Calculations on CdIr₂Ge₂ in I4/mmm with r²SCAN yield a lowest optical phonon at the zone centre (negative if imaginary) of 46.26 cm⁻¹.
Calculations on Ta₇Al in Cmmm (on the lattice of V7Al) with GGA-PBEsol yield a density of states within about 0.2 eV of the Fermi level of 0.672 states/eV per atom.